Crystal  Symmetry  Method  Remark  Formation enthalpy [eV per atom]  lab value
Cd2SeTe  Pmn21  PBEsol  -  -0.47  -
rhombohedral CdRh2Ba  R-3m  HSE06  -  -0.29  -
Pb2Sn3HgTe6  Cm  r2SCAN+SOC  doubtful: it includes the strain energy of another functional's geometry  -0.26  -
rhombohedral lanthanum digermanide  R-3m  r2SCAN  -  -0.63  -
Ba3PtO4  I4/mmm  PBEsol  -  -2.11  -
tetragonal NbTlNa2O4  I-42m  r2SCAN+D3(BJ)  -  -2.16  -
rhombohedral In3RhMg2  R-3m  PET-MAD-S 1.6 (machine-learned potential)  -  -0.20  -
cubic GaPd7  Fm-3m  MACE-MPA-0 (machine-learned potential)  -  -0.23  -
orthorhombic discandium carbide  Pnnm  HSE06  doubtful: it includes the strain energy of another functional's geometry  -0.51  -
orthorhombic ordered SrS0.25Se0.75  Pmmm  LDA  doubtful: it includes the strain energy of another functional's geometry  -2.15  -
orthorhombic AlCuMo  Fmmm  SevenNet-0 (machine-learned potential)  doubtful: it relaxed to a cell whose proportions differ from the given one's by over 8%  -0.08  -
monoclinic V3Si2Ge4  C2  MACE-MPA-0 (machine-learned potential)  -  -0.25  -
CrB-type yttrium monosilicide  -  LDA  -  -0.94  formation enthalpy = -135 kJ/mol, or -0.698 eV/atom (298 K)
NbTaS3Se  P3m1  r2SCAN-L  doubtful: it includes the strain energy of another functional's geometry  -1.09  -
tetragonal Zn3AuCa  I4mm  PBEsol  -  -0.36  -
Al4P3Sb  Pmm2  HSE06  -  -0.58  -